Computed values

formula & space group & case & functional & remark & result \\
\hline
MgGa2PbN4 & I-42m, no. 121 & - & PBEsol & - & volume 13.1 Å^3/atom \\
CdGa4Bi4Te & R3m & +1.5% biaxial strain in the (11-20) plane & r2SCAN & - & unit cell dimension a 4.556 Å; unit-cell edge length c 56.37 Å; calculated density 6.746 g/cc; average distance from each atom to its closest neighbor 2.760 Å; distance from cadmium to the closest atom in its first coordination shell 2.860 Å; maximum distance from Cd to its first-shell neighbors 2.899 Å \\
Cu2SnGeTe4 & I-42m, no. 121 & - & MACE-MPA-0 (machine-learned potential) & - & volume 31.9 Å^3/atom \\
Cu3YAl2O6 & C2/m, no. 12 & - & LDA & doubtful: it includes the strain energy of another functional's geometry & formation energy per atom -2.38 eV per atom \\
Sc2HfNbGe2 & P-4m2, no. 115 & at the lattice parameters of Sc2TiNbGe2 & PBEsol & without LO-TO splitting & highest Γ-point phonon frequency 267 1/cm \\
NiBiIn4 & P4/mmm, no. 123 & - & LDA & - & volume 24.0 Å^3/atom \\
Cs4Na2Li2TeSe3 & Fmm2, no. 42 & - & r2SCAN & - & volume 33.4 Å^3/atom \\
V4Mo & R-3m & at 8 GPa & HSE06 & - & calculated bandgap 0.00 eV \\
Pb3SnSe4 & R-3m, no. 166 & biaxially strained by -3% in the (0001) plane, cell otherwise fixed & r2SCAN & - & min. optical phonon freq. at Γ (imag. as negative) 42.35 1/cm \\
ZnGeTeO6 & P312, no. 149 & - & r2SCAN & - & calculated density 6.189 g/cc; average distance from each atom to its closest neighbor 1.929 Å; unit cell dimension a 4.981 Å; unit-cell edge length c 4.516 Å; average distance from the Zn site to its 6 nearest neighbors 2.157 Å \\
Mo3S3Se2Te & P3m1, no. 156 & - & r2SCAN+D3(BJ) & - & unit cell dimension a 3.273 Å; unit-cell edge length c 19.25 Å; calculated density 6.227 g/cc; average distance from each atom to its closest neighbor 2.482 Å; distance from sulfur to the closest atom in its first coordination shell 2.406 Å; maximum distance from S to its first-shell neighbors 2.427 Å \\
Ta2WMo & P4/mmm, no. 123 & - & optB88-vdW & - & formation energy per atom -0.16 eV per atom \\
Ga3NPAs & P3m1, no. 156 & at 15 GPa & rev-vdW-DF2 & - & volume 16.0 Å^3/atom \\
MnFe3Ag2Al6 & I4mm & - & r2SCAN & doubtful & mean density of states in a window of roughly ±0.4 eV centred on EF 0.396 states/eV per atom; spin polarization P close to the Fermi level -20.35 %; G_VRH 72.90 GPa; isotropic Young's modulus in the Voigt–Reuss–Hill (VRH) scheme 181.2 GPa; highest Γ-point phonon frequency of the simulation cell 390.8 1/cm; highest spin moment of any atom 3.372 μ_B \\
CaLaAuZn & F-43m, no. 216 & - & vdW-DF-cx & - & mean density of states in a window of roughly ±0.2 eV centred on EF 0.692 states/eV per atom; avg. Fermi velocity vF 4.211 10⁵ m/s; G_VRH 25.26 GPa; isotropic Young's modulus in the Voigt–Reuss–Hill (VRH) scheme 66.25 GPa; elastic stiffness constant C11 86.04 GPa; elastic stiffness constant C12 44.84 GPa \\
VSnS2Se2 & P-3m1, no. 164 & at the lattice parameters of NbSnS2Se2 & HSE06 & - & magnetic moment per atom 0.17 μ_B/atom \\
NbWRuCu & Pmm2, no. 25 & - & BEEF-vdW & - & mean density of states in a window of roughly ±0.2 eV centred on EF 0.840 states/eV per atom; avg. Fermi velocity vF 3.344 10⁵ m/s \\
TaGeP & P4/nmm, no. 129 & - & r2SCAN & - & unit cell dimension a 3.504 Å; unit-cell edge length c 7.771 Å; calculated density 9.905 g/cc; average distance from each atom to its closest neighbor 2.564 Å \\
V2Te & I4/mmm, no. 139 & - & AM05 & - & volume 15.5 Å^3/atom \\
CdIn2SnO6 & R3 & +3% uniaxial strain along [1-100] & HSE06 & - & calculated lowest direct bandgap 2.517 eV \\
TiGeO4 & I-4m2, no. 119 & - & PBEsol & without LO-TO splitting & highest Γ-point phonon frequency 743 1/cm \\
NbVAu2 & P4/mmm, no. 123 & -1.5% equibiaxial strain in (110) & optPBE-vdW & without LO-TO splitting & highest Γ-point phonon frequency 197 1/cm \\
ZrP2O6F2 & P-3m1, no. 164 & +1% equibiaxial strain in (0001) & SevenNet-0+D3(BJ) (machine-learned potential) & - & min. optical phonon freq. at Γ (imag. as negative) 31.06 1/cm \\
RuZn6 & Fm-3m, no. 225 & - & r2SCAN & - & volume 14.9 Å^3/atom \\
InGa2N3 & Imm2, no. 44 & - & LDA & - & calculated lowest direct bandgap 0.854 eV \\
Sr2Bi2O7 & Imma, no. 74 & uniaxially strained by -1.6% along [001] & HSE06 & without LO-TO splitting & highest Γ-point phonon frequency 713 1/cm \\
TaVSi2P2 & P4mm, no. 99 & at the lattice parameters of TaVSi2As2 & MN12-SX & - & calculated bandgap 0.00 eV \\
In4AsP3 & Pm-3m & -1% uniaxial strain along [110] & HSE06 & - & calculated bandgap 0.00 eV \\
K2LiScI6 & I4/m, no. 87 & - & r2SCAN & - & static dielectric constant 22.3 \\
Sc3Ru3BP2 & P-62m, no. 189 & - & PBEsol & without LO-TO splitting & highest Γ-point phonon frequency 475 1/cm \\
In5PAs3Sb & Imm2, no. 44 & - & PET-OMAD-S (machine-learned potential) & - & G_VRH 23.99 GPa; isotropic Young's modulus in the Voigt–Reuss–Hill (VRH) scheme 62.48 GPa; polycrystalline Poisson's ratio ν (Hill average) 0.302; empirical-model Hv 3.623 GPa; polycrystalline longitudinal sound velocity 3.931 km s⁻¹; aggregate shear-wave velocity VS 2.092 km s⁻¹ \\
ZnLaScCd & I-4m2, no. 119 & at the lattice parameters of MgLaScCd & PBEsol & - & mean density of states in a window of roughly ±0.2 eV centred on EF 1.329 states/eV per atom; avg. Fermi velocity vF 2.397 10⁵ m/s \\